When the Al_Si–Ti_Si center in β-N4Si3 is calculated with DFT-HSE06, the pairing energy (isolated defects minus complex) for p-type limit, E_F = E_v is -0.03 eV, the pairing energy (isolated defects minus complex) for E_F = E_v + E_g/2 is 0.02 eV, the pairing energy (isolated defects minus complex) for n-type limit, E_F = E_c is -1.06 eV and the pairing energy (isolated defects minus complex) for neutral pair from neutral constituents is -0.03 eV.